## SrRuRhP2 (I-4m2), (100) surface, 7.9 Å film
r2SCAN+SOC results
remark: doubtful: it includes the strain energy of another functional's geometry
surface energy: 1.44 J/m²

## CaAgGa4 (C2/m), (110) surface, 15.3 Å film
r2SCAN+SOC results
remark: doubtful: it includes the strain energy of another functional's geometry
surface energy: 0.76 J/m²

## Au4Pd3Y (No. 71), (100) facet, 4.0 Å film
r2SCAN+SOC results
remark: doubtful: it includes the strain energy of another functional's geometry
surface energy: 1.38 J/m²

## Cu6Pt (No. 139), (101) facet, 8.0 Å film
GGA-PBEsol results
surface energy: 2.00 J/m²

## AlInSb2 (No. 160), (11-20) facet, 9.0 Å film
PET-OMat-S+D3(BJ) (machine-learned potential) results
surface energy: 0.61 J/m²

## MoTa2 (No. 164), (11-20) facet, 9.1 Å film
MACE-MPA-0 (machine-learned potential) results
surface energy: 2.55 J/m²

## MgPdZnZr (No. 216), (110) facet, 13.7 Å film
r²SCAN results
surface energy: 1.51 J/m²

## Mn2FeCo (R3m), (11-20) surface, 7.3 Å film
r²SCAN results
surface energy: 2.02 J/m²